According to HSE06, an Au$_{3}$AgIn$_{5}$(100) slab (I$\bar{4}$m2) (d$_{slab}$ = 4.6 Å) has a density of states within about 0.2 eV of the Fermi level of 0.302 states/eV per atom.